Relaxed structures from a DFT study of these cases:
- a regular Si-Si bond with added 2 Cl near the interface of SiO2 on Si(001) (model 2)
- a regular Si-Si bond near the interface of SiO2 on Si(001) (model 2)

They can include metastable forms and reference structures, such as a clean host or a free molecule. Learned potentials proposed many of the starting structures, and made any amorphous part.

A periodic cell (Cl2H6O84Si167, charge +1, net moment 1 μB), relaxed in r2SCAN:
259
Lattice="12.1738 0 0 0 12.1738 0 0.0833 -0.0539 29.9199" pbc="T T T"
H 12.122 8.168 0.064
Si 9.065 6.932 0.186
Si 7.026 10.74 0.523
O 7.846 7.914 0.646
Si 4.104 5.218 0.65
Si 0.926 0.398 0.819
O 8.6 5.555 0.904
O 3.82 6.762 1.05
H 3.521 1.213 1.071
Si 10.068 2.993 1.092
Si 11.152 7.736 1.083
O 2.024 11.398 1.142
Si 4.904 1.743 1.192
Si 0.031 4.08 1.218
Si 10.897 11.632 1.248
Si 7.3 8.823 1.912
O 2.954 9.065 1.888
Si 6.129 0.033 2.195
Si 8.719 4.57 2.208
Si 1.121 2.312 2.305
Si 4.72 3.729 2.359
Si 3.514 7.615 2.404
Si 10.965 9.635 2.449
Si 2.49 10.535 2.446
Si 9.901 1.127 2.478
Si 12.034 6.045 2.46
Si 6.722 4.24 3.518
Si 5.569 7.965 3.491
Si 7.905 0.637 3.626
Si 9.005 9.16 3.611
Si 4.338 11.466 3.602
Si 2.947 2.971 3.676
Si 1.768 6.637 3.706
Si 10.249 5.427 3.811
Si 0.604 10.193 3.821
Si 11.627 1.784 3.872
Si 6.102 6.087 4.881
Si 3.657 1.123 4.97
Si 7.282 2.447 4.984
Si 2.367 4.795 5.047
Si 9.605 7.315 5.027
Si 4.91 9.673 4.996
Si 8.456 10.963 5.002
Si 0.019 12.07 5.122
Si 10.941 3.622 5.153
Si 1.189 8.392 5.153
Si 5.463 1.791 6.346
Si 4.26 5.438 6.302
Si 1.871 0.522 6.409
Si 9.081 2.997 6.423
Si 7.821 6.662 6.394
Si 11.459 7.848 6.42
Si 3.069 9.05 6.388
Si 6.674 10.319 6.393
Si 10.302 11.507 6.389
Si 0.585 4.226 6.481
Si 4.843 3.615 7.711
Si 3.639 7.226 7.734
Si 6.066 12.138 7.731
Si 9.712 1.152 7.758
Si 1.214 2.345 7.766
Si 8.467 4.834 7.758
Si 12.105 6.047 7.801
Si 7.239 8.484 7.754
Si 10.888 9.687 7.757
Si 2.445 10.862 7.759
Si 7.901 0.523 9.102
Si 11.555 1.73 9.128
Si 3.024 2.988 9.111
Si 6.646 4.206 9.116
Si 10.282 5.417 9.15
Si 1.781 6.677 9.107
Si 5.417 7.873 9.121
Si 9.067 9.066 9.111
Si 0.566 10.296 9.085
Si 4.261 11.51 9.102
Si 7.26 2.336 10.433
Si 2.378 4.828 10.44
Si 3.619 1.127 10.464
Si 10.919 3.559 10.466
Si 6.049 6.056 10.464
Si 9.688 7.268 10.484
Si 1.143 8.499 10.475
Si 4.837 9.7 10.495
Si 8.495 10.876 10.489
Si 12.152 12.067 10.517
Si 5.454 1.7 11.806
Si 9.083 2.9 11.793
Si 0.555 4.228 11.822
Si 4.199 5.442 11.786
Si 7.862 6.68 11.835
Si 2.945 9.183 11.806
Si 1.822 0.51 11.875
Si 11.491 7.889 11.865
Si 6.681 10.288 11.858
Si 10.331 11.401 11.885
Si 3.519 7.318 13.049
Si 1.219 2.39 13.13
Si 4.841 3.56 13.067
Si 8.45 4.769 13.054
Si 9.674 1.054 13.17
Si 12.036 6.042 13.187
Si 6.019 12.068 13.246
Si 7.329 8.509 13.257
Si 10.939 9.623 13.391
Si 2.395 10.892 13.37
Si 11.559 1.694 14.398
Si 6.643 4.166 14.412
Si 1.725 6.722 14.432
Si 5.329 7.954 14.351
Si 3.08 2.965 14.469
Si 10.181 5.333 14.496
Si 7.859 0.456 14.585
Si 4.265 11.465 14.744
Si 9.124 9.056 14.832
Si 0.577 10.283 14.824
Si 2.532 4.914 15.626
Si 5.971 6.093 15.553
Si 10.891 3.463 15.72
Si 7.386 2.415 15.785
Si 9.02 6.845 15.911
Si 12.141 0.101 16.005
Si 3.682 1.241 15.973
O 7.394 6.802 15.988
Si 1.376 8.381 16.101
Si 4.959 9.549 16.071
Si 8.51 10.95 16.179
Si 0.571 4.347 16.775
O 11.951 5.789 17.032
Si 4.127 5.992 17.019
Si 10.106 0.254 17.235
Si 5.609 1.975 17.184
Si 9.3 2.512 17.184
Si 1.788 0.871 17.321
Si 3.409 8.292 17.335
Si 6.791 9.933 17.534
Cl 9.207 5.967 17.789
Si 0.264 7.133 17.771
O 5.381 3.319 18.071
O 6.217 0.867 18.2
H 2.163 11.925 18.221
Si 1.457 2.976 18.448
O 11.262 7.779 18.63
O 9.069 3.127 18.698
Si 4.284 4.356 18.663
O 2.937 3.482 18.934
O 3.195 8.709 18.922
O 10.327 10.136 18.922
Si 6.104 11.63 18.973
Cl 1.54 6.182 19.14
Si 7.247 8.447 19.436
Si 10.646 11.662 19.363
O 6.361 7.063 19.471
Si 10.359 8.689 19.607
O 4.614 11.573 19.606
O 0.48 2.943 19.735
O 8.836 8.175 19.75
O 12.194 11.83 19.855
O 4.836 4.951 20.06
O 7.19 11.593 20.177
Si 8.918 3.07 20.313
Si 3.117 8.477 20.542
Si 5.427 6.351 20.618
H 6.721 9.218 20.582
O 7.977 1.83 20.725
O 9.74 12.05 20.652
O 2.433 0.089 20.842
O 10.368 2.833 20.974
O 8.249 4.397 20.965
O 4.17 7.318 20.98
O 11.147 8.845 20.996
Si 3.808 11.412 20.994
Si 8.223 0.273 21.073
O 1.607 8.237 21.08
Si 0.858 0.019 21.208
Si 11.96 2.803 21.182
O 3.554 9.848 21.257
O 0.304 1.41 21.814
O 11.87 6.541 21.8
Si 0.164 8.084 21.791
O 6.346 5.961 21.897
O 0.173 3.987 22.185
O 4.694 11.922 22.237
Si 7.356 4.748 22.288
O 0.712 11.053 22.319
H 8.024 0 22.495
O 6.559 3.412 22.753
Si 12.07 5.392 22.908
O 0.168 8.732 23.279
O 8.268 5.194 23.555
Si 0.087 10.319 23.602
O 1.197 5.823 23.739
Si 4.652 0.087 23.813
O 10.741 10.844 23.783
O 4.957 1.658 23.92
O 10.829 5.367 23.928
Si 6.156 2.691 24.147
O 3.188 11.922 24.41
Si 9.474 4.816 24.576
O 9.64 3.208 24.733
O 5.76 11.452 24.65
O 7.405 1.893 24.816
O 8.25 10.679 24.797
O 5.583 6.421 24.944
O 6.353 8.924 24.942
O 0.971 10.623 24.927
O 3.269 5.163 25.023
Si 9.769 11.141 25.041
O 5.618 3.827 25.15
Si 1.688 5.389 25.198
O 9.718 0.577 25.271
Si 8.899 1.961 25.447
Si 6.767 10.427 25.358
Si 4.779 5.14 25.517
Si 2.427 11.031 25.514
O 0.981 3.969 25.587
Si 6.067 7.649 25.873
O 3.312 9.728 25.889
O 9.235 5.489 26.037
O 1.336 6.594 26.229
O 10.37 10.195 26.207
O 2.917 2.477 26.595
O 7.405 7.264 26.695
O 0.463 1.55 26.816
Si 1.372 2.916 26.764
O 4.899 7.963 26.944
O 2.22 11.803 26.919
O 8.804 2.278 27.028
O 6.7 10.545 26.992
O 4.756 5.221 27.136
H 3.621 2.699 27.212
Si 8.305 6.042 27.241
Si 3.747 9.025 27.291
O 12.052 8.494 27.497
Si 1.13 7.428 27.602
Si 11.172 9.873 27.56
Si 0.936 0.24 27.68
O 7.332 4.84 27.753
O 2.457 8.303 27.944
O 12.062 11.197 27.864
O 5.455 2.947 28.071
O 1.089 3.711 28.129
Si 5.799 4.539 28.15
O 5.537 0.318 28.245
O 4.419 10.096 28.322
Si 5.843 10.889 28.348
O 9.279 0.152 28.475
Si 8.894 1.729 28.527
O 9.175 6.598 28.499
O 10.027 9.788 28.736
O 0.952 6.291 28.765
Si 5.886 1.698 29.023
O 1.273 0.763 29.183
O 7.477 1.842 29.296
Si 1.317 4.781 29.293
O 9.912 2.624 29.405
O 5.512 5.124 29.625
Si 9.397 11.087 29.552
O 2.896 4.669 29.72

A periodic cell (Cl2H6O84Si167, charge +1, net moment 1 μB), relaxed in r2SCAN:
259
Lattice="12.1738 0 0 0 12.1738 0 0.0833 -0.0539 29.9199" pbc="T T T"
H 12.12 8.168 0.065
Si 9.067 6.933 0.19
Si 7.031 10.736 0.523
Si 4.093 5.211 0.644
O 7.843 7.907 0.652
Si 0.917 0.398 0.829
O 8.602 5.55 0.897
O 3.799 6.753 1.044
H 3.518 1.207 1.064
Si 10.061 2.991 1.091
Si 11.149 7.738 1.084
O 2.016 11.398 1.142
Si 4.901 1.737 1.188
Si 0.022 4.081 1.223
Si 10.892 11.631 1.258
Si 7.294 8.822 1.912
O 2.939 9.062 1.882
Si 6.125 0.027 2.192
Si 8.712 4.571 2.205
Si 1.11 2.313 2.308
Si 4.712 3.725 2.352
Si 3.501 7.611 2.397
Si 2.481 10.531 2.444
Si 9.885 1.127 2.475
Si 12.026 6.047 2.46
Si 10.956 9.632 2.454
Si 6.712 4.242 3.511
Si 5.557 7.963 3.484
Si 7.894 0.636 3.627
Si 8.994 9.161 3.615
Si 4.329 11.463 3.595
Si 2.938 2.972 3.67
Si 1.759 6.64 3.703
Si 10.238 5.434 3.809
Si 0.595 10.197 3.82
Si 11.608 1.793 3.868
Si 6.09 6.086 4.876
Si 3.642 1.121 4.959
Si 7.268 2.45 4.978
Si 2.357 4.796 5.038
Si 9.593 7.318 5.03
Si 4.897 9.671 4.991
Si 8.445 10.964 5.007
Si 10.928 3.631 5.149
Si 12.169 12.077 5.112
Si 1.176 8.393 5.15
Si 5.444 1.792 6.334
Si 4.246 5.437 6.294
Si 1.844 0.539 6.39
Si 9.066 3.006 6.415
Si 7.805 6.666 6.392
Si 11.45 7.854 6.42
Si 3.054 9.055 6.381
Si 6.656 10.322 6.391
Si 10.289 11.513 6.394
Si 0.575 4.238 6.472
Si 4.822 3.609 7.704
Si 3.621 7.224 7.722
Si 2.407 10.878 7.731
Si 6.042 12.144 7.724
Si 9.698 1.167 7.751
Si 1.203 2.362 7.756
Si 8.448 4.837 7.755
Si 12.097 6.053 7.799
Si 7.219 8.486 7.752
Si 10.882 9.691 7.762
Si 7.878 0.548 9.087
Si 11.546 1.749 9.114
Si 3.005 2.996 9.116
Si 6.62 4.205 9.104
Si 10.271 5.419 9.138
Si 1.774 6.679 9.11
Si 5.391 7.878 9.11
Si 9.051 9.076 9.1
Si 0.564 10.296 9.095
Si 4.204 11.546 9.068
Si 7.237 2.349 10.44
Si 6.011 6.046 10.449
Si 4.742 9.723 10.429
Si 3.594 1.14 10.48
Si 10.912 3.571 10.464
Si 2.372 4.836 10.452
Si 9.676 7.271 10.463
Si 1.151 8.493 10.492
Si 8.474 10.898 10.458
Si 12.151 12.091 10.498
Si 6.565 10.38 11.718
Si 5.423 1.741 11.825
Si 9.069 2.917 11.786
Si 0.551 4.227 11.826
Si 4.182 5.454 11.819
Si 7.834 6.677 11.784
Si 11.481 7.886 11.845
Si 10.325 11.44 11.841
Si 1.804 0.498 11.9
Si 2.948 9.156 11.86
Si 7.158 8.579 13.02
Si 1.213 2.391 13.145
Si 4.828 3.594 13.121
Si 8.452 4.788 13.053
Si 9.662 1.067 13.161
Si 12.053 6.051 13.183
Si 3.548 7.303 13.15
Si 5.975 12.084 13.225
Si 10.919 9.653 13.316
Si 2.357 10.862 13.412
Si 11.548 1.694 14.405
Si 6.666 4.196 14.441
Si 5.411 7.932 14.428
Si 8.896 9.191 14.438
Si 3.053 2.979 14.514
Si 10.204 5.351 14.486
Si 1.708 6.717 14.492
Si 7.828 0.463 14.554
Si 4.251 11.458 14.756
Si 0.526 10.216 14.876
Si 9.027 7.114 15.514
Si 10.908 3.474 15.737
Si 2.508 4.923 15.702
Si 6.16 6.112 15.681
Si 7.392 2.405 15.77
Si 12.125 0.078 16.008
Si 3.681 1.236 15.99
Si 4.965 9.547 16.101
Si 8.465 10.922 16.1
Si 1.324 8.297 16.237
O 7.659 6.602 16.279
Si 0.559 4.305 16.893
Cl 10.171 8.101 16.919
Si 4.197 5.991 17.026
Si 10.091 0.182 17.239
Si 5.63 1.961 17.186
Si 9.31 2.495 17.168
Si 1.795 0.796 17.334
O 11.834 5.634 17.367
Si 3.414 8.274 17.361
Si 6.817 9.909 17.557
Si 0.26 7 18.002
O 5.484 3.324 18.069
O 6.202 0.828 18.193
H 2.173 11.811 18.183
Si 1.53 2.886 18.478
O 9.088 3.251 18.623
Si 4.348 4.33 18.649
O 3.041 3.381 18.865
O 3.21 8.69 18.95
O 10.478 9.995 19.023
Si 6.095 11.605 18.992
Cl 1.748 6.058 19.181
O 11.502 7.558 19.185
Si 10.665 11.565 19.374
O 6.376 7.053 19.493
Si 7.317 8.401 19.46
O 4.597 11.531 19.607
O 0.64 2.899 19.824
O 8.896 8.041 19.757
Si 10.421 8.591 19.809
O 12.195 11.84 19.87
O 4.847 4.936 20.063
Si 8.963 3.098 20.239
O 7.142 11.603 20.229
O 8.032 1.831 20.579
Si 5.435 6.334 20.634
Si 3.106 8.45 20.567
H 6.851 9.198 20.613
O 9.716 11.965 20.628
O 2.429 0.08 20.855
O 10.422 2.804 20.857
Si 8.23 0.297 21.04
O 8.307 4.393 20.964
O 4.18 7.303 21.008
Si 3.796 11.387 21.004
O 1.581 8.222 21.082
Si 0.856 0 21.233
Si 11.992 2.771 21.199
O 11.057 8.867 21.264
O 3.535 9.827 21.282
O 0.28 1.372 21.865
O 6.368 5.926 21.9
O 11.887 6.53 21.862
Si 0.175 8.076 21.88
O 0.131 3.954 22.226
O 4.686 11.905 22.242
Si 7.399 4.727 22.282
O 0.73 11.018 22.331
H 8.052 0.134 22.483
O 6.623 3.373 22.736
Si 12.083 5.367 22.948
O 0.287 8.71 23.374
O 8.303 5.181 23.553
Si 0.126 10.305 23.638
O 1.235 5.778 23.748
Si 4.669 0.084 23.815
O 10.769 10.805 23.8
O 4.986 1.654 23.906
O 10.86 5.364 23.99
Si 6.197 2.672 24.134
O 3.213 11.941 24.441
Si 9.491 4.802 24.595
O 5.781 11.444 24.643
O 9.658 3.192 24.739
O 7.431 1.862 24.813
O 8.27 10.671 24.798
O 5.598 6.417 24.931
O 6.371 8.916 24.944
O 3.302 5.118 25.027
O 0.986 10.672 24.961
Si 9.791 11.122 25.046
O 5.672 3.823 25.128
Si 1.724 5.357 25.209
O 9.749 0.559 25.273
Si 8.922 1.939 25.447
Si 6.785 10.421 25.356
Si 4.816 5.124 25.504
Si 2.451 11.047 25.542
O 1.011 3.941 25.599
Si 6.077 7.64 25.869
O 3.325 9.73 25.895
O 9.235 5.468 26.053
O 1.375 6.566 26.238
O 10.377 10.182 26.225
O 2.924 2.445 26.663
O 7.407 7.248 26.7
O 0.474 1.526 26.819
Si 1.378 2.894 26.787
O 4.903 7.95 26.935
O 8.812 2.259 27.028
O 6.712 10.541 26.991
O 2.252 11.798 26.959
O 4.793 5.209 27.123
H 3.633 2.733 27.246
Si 8.312 6.034 27.254
Si 3.757 9.015 27.291
O 12.065 8.474 27.492
Si 1.147 7.412 27.601
Si 11.188 9.856 27.57
Si 0.949 0.226 27.695
O 7.354 4.83 27.786
O 2.469 8.293 27.946
O 12.084 11.174 27.878
O 5.469 2.941 28.076
O 1.057 3.699 28.139
O 5.537 0.308 28.243
Si 5.815 4.532 28.158
O 4.435 10.077 28.326
Si 5.853 10.881 28.346
O 9.295 0.14 28.477
Si 8.9 1.714 28.527
O 9.185 6.607 28.502
O 0.956 6.284 28.77
O 10.045 9.774 28.75
Si 5.89 1.686 29.022
O 1.26 0.768 29.196
O 7.483 1.818 29.297
Si 1.309 4.771 29.295
O 9.911 2.621 29.404
O 5.505 5.125 29.625
Si 9.407 11.076 29.556
O 2.893 4.651 29.708

A periodic cell (Cl2H6O84Si167, charge +1, net moment 1 μB), relaxed in r2SCAN:
259
Lattice="12.1738 0 0 0 12.1738 0 0.0833 -0.0539 29.9199" pbc="T T T"
H 12.142 8.175 0.059
Si 9.077 6.941 0.19
Si 7.034 10.741 0.533
Si 4.114 5.237 0.659
O 7.862 7.926 0.65
Si 0.936 0.4 0.822
O 8.613 5.567 0.914
H 3.532 1.224 1.11
Si 10.066 2.999 1.09
O 3.861 6.787 1.051
Si 11.17 7.747 1.081
O 2.045 11.413 1.145
Si 4.918 1.753 1.212
Si 0.029 4.086 1.222
Si 10.911 11.637 1.259
Si 7.321 8.832 1.925
O 2.984 9.089 1.886
Si 6.149 0.044 2.206
Si 8.735 4.585 2.219
Si 1.134 2.324 2.301
Si 4.738 3.749 2.365
Si 3.54 7.638 2.406
Si 9.92 1.142 2.482
Si 12.054 6.06 2.458
Si 10.995 9.644 2.459
Si 2.513 10.554 2.453
Si 6.739 4.265 3.525
Si 5.59 7.99 3.493
Si 7.926 0.653 3.631
Si 9.032 9.178 3.612
Si 4.355 11.488 3.609
Si 2.959 2.995 3.675
Si 1.795 6.665 3.697
Si 10.271 5.451 3.813
Si 0.633 10.213 3.825
Si 11.645 1.804 3.875
Si 6.128 6.118 4.885
Si 3.676 1.153 4.97
Si 7.304 2.471 4.983
Si 2.389 4.828 5.043
Si 9.636 7.341 5.036
Si 4.938 9.701 5.005
Si 8.489 10.984 5.009
Si 0.044 12.097 5.127
Si 10.965 3.648 5.153
Si 1.22 8.418 5.161
Si 5.483 1.822 6.345
Si 4.289 5.473 6.295
Si 1.892 0.555 6.412
Si 9.104 3.026 6.421
Si 7.854 6.692 6.395
Si 11.497 7.878 6.424
Si 3.101 9.082 6.393
Si 6.701 10.348 6.395
Si 10.327 11.534 6.399
Si 0.613 4.261 6.477
Si 6.093 0 7.729
Si 4.875 3.657 7.705
Si 3.675 7.259 7.736
Si 9.729 1.189 7.761
Si 1.244 2.39 7.764
Si 8.491 4.864 7.761
Si 12.136 6.079 7.809
Si 7.275 8.518 7.757
Si 10.931 9.721 7.769
Si 2.48 10.907 7.762
Si 7.911 0.576 9.111
Si 11.579 1.771 9.114
Si 3.061 3.043 9.103
Si 6.675 4.241 9.123
Si 10.314 5.446 9.145
Si 1.825 6.706 9.112
Si 5.461 7.9 9.12
Si 9.103 9.11 9.111
Si 0.614 10.327 9.098
Si 4.289 11.558 9.107
Si 3.672 1.206 10.459
Si 7.269 2.383 10.466
Si 10.941 3.591 10.465
Si 2.423 4.872 10.46
Si 6.08 6.086 10.48
Si 9.712 7.302 10.47
Si 1.211 8.53 10.488
Si 4.87 9.739 10.473
Si 8.526 10.933 10.483
Si 12.195 12.125 10.501
Si 1.868 0.598 11.836
Si 9.112 2.937 11.802
Si 0.588 4.248 11.809
Si 4.248 5.474 11.828
Si 7.907 6.709 11.838
Si 11.527 7.925 11.831
Si 3.03 9.187 11.835
Si 6.693 10.352 11.828
Si 5.46 1.785 11.868
Si 10.37 11.481 11.866
Si 8.476 4.793 13.074
Si 12.058 6.07 13.139
Si 3.641 7.346 13.134
Si 9.71 1.113 13.198
Si 1.253 2.439 13.15
Si 4.845 3.637 13.192
Si 7.337 8.575 13.199
Si 6.045 12.116 13.246
Si 10.978 9.683 13.316
Si 2.482 10.991 13.279
Si 11.605 1.773 14.444
Si 1.743 6.712 14.391
Si 6.713 4.215 14.495
Si 10.235 5.371 14.49
Si 5.484 7.947 14.479
Si 7.888 0.474 14.586
Si 3.035 3.049 14.575
Si 9.114 9.145 14.705
Si 0.652 10.407 14.655
Si 4.291 11.519 14.743
Si 6.208 6.132 15.748
Si 7.43 2.402 15.812
Si 10.936 3.535 15.788
Si 2.459 5.013 15.772
Si 9.179 7.043 15.803
Si 1.558 8.547 15.83
Si 12.155 0.106 15.986
Si 3.696 1.277 16.003
Si 4.949 9.595 16.1
Si 8.502 10.953 16.171
O 7.687 6.61 16.393
Si 4.208 6.007 17.045
Si 5.633 2.008 17.214
Si 9.357 2.517 17.209
Si 10.132 0.184 17.263
Si 1.803 0.781 17.316
Si 3.406 8.263 17.341
Si 0.791 4.707 17.429
Cl 12.095 8.53 17.364
O 11.513 5.537 17.488
Si 10.639 6.873 17.593
Si 6.752 9.999 17.576
O 5.482 3.414 18.024
H 2.142 11.8 18.187
O 6.109 0.921 18.317
Si 1.517 2.79 18.544
O 9.076 3.297 18.643
Si 4.293 4.325 18.662
O 3.055 3.275 18.845
O 3.078 8.621 18.911
O 10.155 9.882 19.026
Si 6.001 11.659 19.035
Cl 1.567 5.875 19.077
O 10.162 7.216 19.078
Si 10.551 11.434 19.368
O 6.204 7.067 19.541
Si 6.854 8.575 19.574
O 4.489 11.502 19.601
O 0.672 2.717 19.914
Si 9.874 8.575 19.94
O 12.092 11.588 19.88
O 4.763 4.88 20.103
Si 8.928 3.114 20.256
O 8.313 8.534 20.325
O 7.03 11.617 20.29
Si 2.964 8.383 20.53
H 5.955 9.323 20.475
O 8.013 1.827 20.558
O 9.63 11.92 20.612
Si 5.302 6.291 20.678
O 2.303 0.028 20.843
O 10.396 2.836 20.859
O 8.244 4.391 20.985
O 4.016 7.235 21.02
O 1.43 8.098 20.972
Si 3.67 11.331 20.988
Si 8.168 0.298 21.051
O 10.936 8.663 21.129
Si 11.944 2.655 21.247
O 3.357 9.772 21.235
Si 0.737 12.028 21.227
O 11.818 6.357 21.786
Si 12.22 7.919 21.797
O 0.085 1.193 21.862
O 6.263 5.888 21.926
O 4.577 11.816 22.223
O 0.137 3.799 22.303
Si 7.323 4.707 22.304
O 0.682 10.872 22.326
H 8.023 0.169 22.501
O 6.585 3.329 22.749
Si 12.039 5.253 22.939
O 0.133 8.57 23.285
O 8.229 5.179 23.567
Si 12.233 10.16 23.624
O 1.169 5.742 23.731
Si 4.595 0.017 23.793
O 10.723 10.718 23.804
O 4.933 1.585 23.857
O 10.799 5.289 23.955
Si 6.127 2.616 24.135
O 3.137 11.872 24.416
Si 9.427 4.765 24.589
O 5.719 11.386 24.61
O 9.563 3.151 24.705
O 7.351 1.812 24.844
O 8.216 10.634 24.781
O 0.963 10.479 24.931
O 3.254 5.153 25.018
O 5.588 6.367 24.95
O 6.327 8.875 24.951
Si 9.738 11.077 25.04
O 5.568 3.765 25.109
O 9.695 0.52 25.236
Si 1.673 5.363 25.203
Si 6.732 10.386 25.349
Si 8.86 1.896 25.441
Si 4.763 5.092 25.508
Si 2.401 10.956 25.519
O 0.973 3.948 25.618
Si 6.056 7.599 25.884
O 3.328 9.686 25.897
O 9.214 5.437 26.05
O 1.316 6.59 26.204
O 10.317 10.159 26.236
O 2.923 2.439 26.566
O 7.399 7.229 26.702
O 0.461 1.525 26.819
Si 1.383 2.882 26.776
O 2.182 11.744 26.91
O 8.804 2.228 27.019
O 4.886 7.906 26.957
O 6.669 10.535 26.98
O 4.747 5.166 27.124
H 3.629 2.631 27.193
Si 8.296 6.009 27.257
Si 3.745 8.981 27.305
O 12.033 8.475 27.493
Si 1.11 7.407 27.591
Si 11.146 9.848 27.577
Si 0.918 0.209 27.681
O 7.324 4.803 27.76
O 2.441 8.273 27.944
O 12.03 11.18 27.861
O 5.445 2.914 28.077
O 1.141 3.664 28.155
Si 5.789 4.505 28.153
O 5.504 0.29 28.265
O 4.419 10.049 28.335
Si 5.833 10.863 28.358
O 9.297 0.135 28.486
Si 8.893 1.706 28.53
O 9.171 6.58 28.503
O 0.925 6.256 28.736
O 10.021 9.766 28.769
Si 5.875 1.669 29.035
O 1.274 0.737 29.175
O 7.471 1.804 29.287
Si 1.319 4.766 29.299
O 9.893 2.629 29.402
O 5.507 5.116 29.616
Si 9.402 11.079 29.577
O 2.893 4.699 29.745
